Computed values

low-density a-InGaZnO4 (ρ = 5.24 g/cm³), In atom (with a share of the trapped electrons; neighbours O at 2.16, 2.21, 2.29 and 2.62 Å; nearest metal Zn at 3.09 Å; 3.19 Å from the defect) at an O vacancy holding one H (charge -1; as H on metal; the missing O was bonded to 1 In, 1 Ga and 1 Zn; nearest metals Ga at 1.7 Å, Zn at 1.9 Å, Zn at 2.9 Å, In at 3.2 Å and In at 3.6 Å) by r²SCAN (remark: a learned potential made the glass; it may ionize in a larger cell; metals trap two of the electrons, and in HSE06 such forms are almost never as stable as charge +1) => n_s(defect) − n_s(no defect) within the same atom's sphere 0.21